formula  symmetry  system  method  remark  result
trigonal Rb2PdC2 (11-20)  P-3m1, No. 164  10.7 Å film  HSE06@PBE  -  ionization energy 3.20 eV
tetragonal RuNiSi2 (110)  P4/mmm, No. 123  8.2 Å film  GGA-PBE  doubtful: it includes the strain energy of another functional's geometry  surface energy 0.95 J/m2
orthorhombic WHfO4 (100)  Pmn21, No. 31  9.1 Å film  GGA-PBE  -  mean distance to the nearest neighbour 1.961 Å; distance between the film's outermost nuclei 8.085 Å; shortest distance between two atoms 1.901 Å
tetragonal CaMnFeP2 (100)  I-4m2, No. 119  5.7 Å film  PET-OMat-S (machine-learned potential)  -  surface energy 1.58 J/m2
tetragonal Na2K2H3Cl  I4/mmm, No. 139  -  RPBE  -  hole mass (harmonic mean over directions) 1.354 m_e
orthorhombic ordered HfSi0.5Ge0.5O4  Cmmm, No. 65  -  HSE06@PBE  -  computed band gap 3.47 eV
rhombohedral ordered Ga0.6Al0.4P0.2As0.8  R3m, No. 160  -  SevenNet-l3i5 (machine-learned potential)  -  energy of formation -0.43 eV/atom
trigonal ordered Ta0.5Nb0.5C  P3m1, No. 156  neutral Nb monovacancy (V_Nb), 36-atom cell, from the pure elements  GGA-PBE  -  defect formation energy 5.04 eV
tetragonal ZrCuSiAs (100)  P4/nmm, No. 129  5.5 Å film  r²SCAN  -  mean distance to the nearest neighbour 2.520 Å; distance between the film's outermost nuclei 4.064 Å; shortest distance between two atoms 2.386 Å
Cs3RbH4  Pm-3m  -  PBE+D3  -  energy of formation -0.18 eV/atom
monoclinic ordered AgAl0.5Ga0.5AsI (100)  C2, No. 5  6.1 Å film  PBEsol+D3  -  electron affinity 3.49 eV
GeSb2Te4  R-3m  -  WC  doubtful  density of states within about 0.2 eV of the Fermi level 0.312 states/eV per atom